DFT results

At the LAK with a full core hole on r²SCAN geometries level, an O atom (neighbours Ga at 1.90 Å (which has 4 O), In at 2.22 Å (6 O), In at 2.32 Å (6 O)) in a-InGaZnO (In:Ga:Zn = 3:1:1) (quenched structure 4, no defects, broadening of 1 eV, energy axis shifted so the ZnO peak matches experiment) (remark: not checked against measurements; a learned potential made the glass) shows a cross section at the 1st of 3 maxima in the O K-edge NEXAFS spectrum of 1.33 Mb, a maximum cross-section σ_max of O K-edge absorption peak 2 of 3 of 0.75 Mb and a peak absorption cross section σ_peak at the oxygen K edge (3rd peak out of 3) of 0.43 Mb.